Computed values

compound, space group, method, magnetic moment per atom [μB per atom]
NiPtS2, Pmmm, DFT (r2SCAN), 0.00